crystal	space group	theory	D(E) averaged from about 0.4 eV below to about 0.4 eV above EF [states/eV per atom]
Zr3IrRh2Zn3	P31m, #157	GGA-PBEsol	0.710